Calculated properties

[HSE03] GaAu2Ta in Cmmm, No. 65: density of states within about 0.4 eV of the Fermi level = 0.390 states/eV per atom
[HSE06] Ga2PtMg6 in P-62m, No. 189 (remark: doubtful: it includes the strain energy of another functional's geometry): formation energy = -0.37 eV/atom
[PET-MAD-S 1.6 (machine-learned potential)] GaPtZr in P63/mmc, No. 194, -0.75% uniaxial strain along [11-20]: energy relative to the unstrained cell = 0.516 meV/atom, uniaxial stress, positive in tension = -1.278 GPa
[r2SCAN] Pd5Mg in P-62m, No. 189, on the lattice of RuPd5 (remark: without LO-TO splitting): highest zone-center phonon = 271 cm-1